## reaction RhCp(CO)2* → Rh(CO)2* + (Cp)* on Rh(211) precovered with 7.9 NH per nm², 1.78 nm² surface supercell
harmonic transition-state theory on rev-vdW-DF2 results
remark: this method missed its lab check on clean surfaces' barriers; an adsorbate's ring lies on the surface, and has nearly left its metal; may be too fast, as any rise to the separated fragments isn't counted
log10 of the forward rate constant in s⁻¹ (200 °C): 1.8
log10 of the forward rate constant in s⁻¹ (300 °C): 3.7
log10 of the forward rate constant in s⁻¹ (400 °C): 5.1